Computed values

perovskite CaTiO₃ with 1 Ca replaced by La and 1 Ti by Al in a supercell of 8 formula units, one quasirandom arrangement, vanishing stress tensor, sp. gr. P1, pseudocubic directions labeled so that a ≤ b ≤ c by r2SCAN+rVV10 (remark: not checked against measurements) -> a 3.808 Å, unit cell parameter b 3.808 Å, lattice constant c 3.813 Å, volume per f.u. 55.29 Å^3, average inter-octahedral bond angle at the shared anions 156.4 deg, largest deviation of α, β or γ from 90° 0.5 deg
freestanding ZrO₂ membrane with (-111) faces and 3 cation layers, derived from the monoclinic P21/c polymorph, lateral cell dimensions optimized, as-cut areas used, no adsorbates by r2SCAN+rVV10 (remark: not checked against measurements) -> lower principal in-plane strain from the bulk's lattice (positive if tensile) -2.32 %, higher principal in-plane strain from the bulk's lattice (positive if tensile) -0.50 %, energy gained by relaxing the in-plane lattice 21.9 meV per cation
bare Si(100), with buckled dimers (p(2×2)), one impact of a neutral 15 eV Ar atom, incident along the normal, aimed at a point 0.1 Å from the highest Si atom, on a line that passes 0.10 Å from Si at the top and 1.82 Å from Si 1.4 Å below the top, slab at 0 K, depths below the host's highest atom, negative above it by r2SCAN molecular dynamics (remark: one trajectory, not a mean) -> instantaneous separation r between the projectile and its nearest neighbour at 74.3 fs 3.24 Å, instantaneous separation r between the projectile and its nearest neighbour at 114.9 fs 3.40 Å, instantaneous separation r between the projectile and its nearest neighbour at 198.9 fs 3.32 Å, instantaneous separation r between the projectile and its nearest neighbour at 267.9 fs 3.43 Å, instantaneous separation r between the projectile and its nearest neighbour at 366.9 fs 3.72 Å, instantaneous separation r between the projectile and its nearest neighbour at 432.9 fs 4.11 Å
an isolated pair of neutral Ti and Tl atoms, lowest electronic state found, relative to the separate atoms by scalar-relativistic CCSD(T) (remark: not checked against measurements; lacks spin-orbit coupling, which matters here) -> pair potential V(r) at r = 1.8 Å 8.393 eV, pair potential V(r) at r = 2 Å 3.546 eV, pair potential V(r) at r = 2.2 Å 1.203 eV, pair potential V(r) at r = 2.4 Å -0.073 eV
MFM capacitor at 0 V (ferroelectric: Pca21 ZrO₂ (111), both electrodes: Si-terminated CoSi₂ (111)), idealized single-domain stack with sharp interfaces, film of 6 cation planes, its in-plane lattice imposed on CoSi₂ (CaF2 prototype), polarization taken as the change from cubic fluorite by r2SCAN+rVV10 (remark: not checked against measurements) -> zero-field out-of-plane polarisation of the structure at the film centre, referenced to the cubic fluorite phase 33.5 μC/cm2, electric displacement field at the center of the film 33.8 μC/cm2, perpendicular strain ε_⊥ at the centre of the film, measured from bulk with the same in-plane lattice 0.0 %, mean cation–anion relative polar displacement along the plane normal in the bulk 0.17 Å
polar orthorhombic (Pca21) HfO2 with Al on 12.5% of the cation sites and Ta on 12.5% of the cation sites, stress-free, one quasi-random Hf24Al4Ta4O64 cell by DFT-LDA (remark: not checked against measurements) -> direction-averaged optical permittivity 5.14
amorphous indium gallium zinc oxide with an atomic ratio of In:Ga:Zn = 3:1:2, Ga atom (bonded to 4 O; 3.09 Å from the defect) at an O vacancy (charge +2; the missing O was bonded to 2 In and 1 Ga; nearest metals In at 2.2 Å, In at 2.5 Å, Ga at 3.0 Å, Ga at 3.1 Å and In at 3.3 Å) by LAK on r2SCAN geometries (remark: such values missed their lab check; a learned potential made the glass; includes a lasting rearrangement of the glass) -> nuclear quadrupole coupling constant C_Q of ⁷¹Ga 10.7 MHz
SF4 adsorbed on bare Ir(111), coverage 0.98 per nm², reacted: split into SF3 (on Ir) and F (on Ir), 1 S-F bond opened by vdW-DF2 (remark: the same calculation in r2SCAN+rVV10 missed its lab check; other products may be lower) -> adsorption energy of the reacted state relative to the gas-phase molecule (negative if exothermic) -0.58 eV
gaseous SnClI, name: chloroiodotin by ωB97M-V//ωB97X-D3(BJ) -> Sn 5p AO contribution to the excess-electron MO (optimized anion) 86 %, I 5p AO contribution to the excess-electron MO (optimized anion) 6 %, Cl 3p AO contribution to the excess-electron MO (optimized anion) 5 %, RMS radius of the excess-electron orbital in the relaxed anion 2.1 Å
WSi₂ (I4/mmm, No. 139), vacancy-mediated migration of tin, replacing silicon, with a silicon-site vacancy as its partner by RPBE on r2SCAN geometries (remark: the same calculation in r2SCAN missed its lab check; may not be converged with the cell's size) -> activation energy of diffusion at a fixed vacancy concentration 0.33 eV
attack of HF(aq) that breaks the Si–N bond of Si(NH₂)₃-NHSi(OH)₃ (a cluster representing silicon nitride), 3 added explicit waters, c(etchant) = 1 mol/L, along the associative path by B3LYP-D4/C-PCM (remark: this method missed its lab check; probably overstates the barrier, as another protonated group would leave first; ωB97M-V's Si-N barriers are far below those from measured etch rates) -> ΔG(lower → upper point) at T = 25 °C using the barrier-determining pair from ωB97M-V 36.3 kJ/mol
amorphous Si3N4 with 4.3 NH2 and 4.3 NH per nm², tricarbonyl(trimethylenemethane)ruthenium adsorbed on a full inhibitor layer of acetic acid (bound by AcOH + NH2* → C2H3O2* + NH3; 4.3 per nm²), less one molecule per cell,, 1.16 nm² cell by transition-state theory on rev-vdW-DF2//r2SCAN+rVV10 (remark: not checked against measurements; one patch of a glass that a learned potential made; the slab has a lower form; with estimated vibrations) -> log10(k_des/s⁻¹) for molecular desorption at 150 °C 12.5
cubic Y₂O₃ (Ia-3, No. 206), substitutional calcium impurity at the yttrium site (Ca_Y), substitutional site 8a, coordination number 6 with O ligands, mean bond length at the site 2.28 Å by r²SCAN -> net atomic charge of Ca from Bader analysis, defect charge state -1 1.57 e
Al_In with added H near the a-HfO₂/a-In₂O₃ interface, depth in a-In₂O₃ = 3.0 Å, relative to interface 1 by TASK (remark: one site in one model; one charge is only metastable; the glass itself may hold the carrier; the same calculation in HSE06 missed its lab check) -> E_t − E_v (+2/+1), a-In₂O₃ -0.06 eV
interstitial H in amorphous Ga-Zn-O with an Ga/Zn atomic ratio of 1/5, 150-atom supercell, sample 3 by r²SCAN (remark: a learned potential made the glass; the activation energy is too high, to judge by measurements) -> long-range E_m from the lowest-energy site in the +1 charge state 0.95 eV
polar orthorhombic (Pca21) HfO2 with Sc on 3.12% of the cation sites and H on 1.56% of the anion sites, stress-free, one quasi-random Hf31ScO63H cell by GGA-PBEsol (remark: not checked against measurements) -> B_H 219 GPa, polycrystalline shear modulus in the Hill approximation 111 GPa
reaction in which solvent water hydrolyzes the Zr–N bond of a Zr(OH)₃-NH₂ cluster mimicking an oxidized zirconium nitride surface, neat H₂O, hydrolytic route, 3 added explicit H₂O by B3LYP-D4/C-PCM (remark: this method missed its lab check; the metal has fewer neighbors than in many solids, so may react far more easily than its film; the metal may hold too few waters; ωB97M-V's barriers on metals are below measured ones) -> ΔG(lower → upper point) at T = 25 °C using the barrier-determining pair from ωB97M-V 47.5 kJ/mol
amorphous In-Ga-Zn oxide (In:Ga:Zn = 2:1:2), Zn atom (bonded to 3 O; to 4 O without the defect; 3.72 Å from the defect) at interstitial H (charge -1; as a hydroxyl; nearest metals Zn at 2.3 Å, Zn at 2.4 Å, In at 2.5 Å, In at 2.7 Å and In at 3.3 Å) by HSE06 on r2SCAN geometries (remark: such values missed their lab check; a learned potential made the glass; metals trap two of the electrons, and in HSE06 such forms are almost never as stable as charge +1; includes a lasting rearrangement of the glass) -> ⁶⁷Zn NMR quadrupolar coupling parameter C_Q 53.8 MHz
amorphous indium zinc oxide with an atomic In:Zn ratio of 1:3, H atom (of a hydroxyl; nearest O at 0.976 and 1.77 Å; its O has Zn at 2.09 Å (which has 4 O), In at 2.24 Å (6 O), In at 2.26 Å (6 O)) at interstitial H (charge -1; as a hydroxyl; nearest metals Zn at 2.2 Å, Zn at 2.3 Å, In at 2.5 Å, In at 2.6 Å and In at 2.6 Å) by HSE06 on r2SCAN geometries (remark: such values missed their lab check, which had only other elements; a learned potential made the glass; it may ionize in a larger cell; metals trap two of the electrons, and in HSE06 such forms are almost never as stable as charge +1; includes a lasting rearrangement of the glass) -> NQCC C_Q for ²H 0.252 MHz, asymmetry parameter of the nuclear quadrupole interaction 0.03
gaseous MnMe(CO), name: carbonyl(methyl)manganese by ωB97X-D3(BJ) (remark: a structure keeps a stray imaginary mode) -> E_ZPE 1.102 eV, highest normal-mode frequency (harmonic) 3099 cm^-1
ruthenium atom replacing platinum in a free-standing 1T-PtS₂ monolayer by HSE (remark: such sites, shapes and spins missed their lab check) -> net spin polarization N_↑ − N_↓ in the -1 charge state 1 μ_B, shortest Ru–S bond length, charge state -1 2.39 Å, Bader partial charge on the Ru atom, cell charge -1 0.86 e, net spin polarization N_↑ − N_↓ in the -2 charge state 0.0 μ_B, shortest Ru–S bond length, charge state -2 2.37 Å, Bader partial charge on the Ru atom, cell charge -2 0.68 e
free-standing (001) slab of polar orthorhombic (Pca21) HfO₂ with 6 cation layers, polarization along c, 1×2 surface cell, positive and negative polar surfaces bearing 2 OH⁻ and 2 H⁺ respectively, Ca-doped (1 on Hf sites, with 1 O vacancy, per 52 Å² cell), dopants in the surface cation layer on the positive side by LDA on r2SCAN+rVV10 geometries (remark: the same calculation in r2SCAN+rVV10 missed its lab check) -> segregation energy from the film's middle (negative if favorable) -0.452 eV per Ca
polar orthorhombic (Pca21) ZrO2 with Ta on 12.5% of the cation sites and N on 6.25% of the anion sites, stress-free, one quasi-random Zr28Ta4O60N4 cell by HSE06 on r2SCAN+rVV10 geometries (remark: not checked against measurements) -> calculated E_g (counting any defect levels) 4.5 eV
ordered Hf₀.₅Zr₀.₅O₂ (Pc, No. 7), substitutional aluminum impurity at the hafnium site (Al_Hf), polar orthorhombic phase, Hf and Zr in alternate (001) planes, charge 0, spin 1/2, about C1 symmetry, nucleus: O with 1 Al at 1.97 Å, 1 Zr at 2.40 Å and 1 Hf at 2.44 Å, with the most spin by HSE (remark: a lower, rearranged state exists) -> Fermi contact hyperfine coupling a_iso of ¹⁷O -50.0 MHz, ¹⁷O anisotropic HFCC A_aniso (A∥ = A_iso + 2A_aniso) -124 MHz, ¹⁷O quadrupole coupling constant -13.4 MHz, nuclear quadrupole coupling asymmetry η 0.28, integrated spin magnetization in the atom's Voronoi volume 0.824 electrons, PAW-sphere s spin population of the atom 0.012 electrons